DFT results

Tris(acetylacetonato)ruthenium adsorbed on a full inhibitor layer of acetic acid (bound by AcOH → C2H3O2* + ½ H2; 7.6 per nm²), less one molecule per cell, on clean ruthenium (0001) surface (1.57 nm² cell) was studied in r2SCAN+rVV10, where its d_min(H_molecule–Ru_surface) equals 2.71 Å, its Ru height of the precursor above the pristine layer's top heavy atom equals 3.2 Å and its net molecular charge in the adsorbed state (Bader partitioning) equals -0.15 e.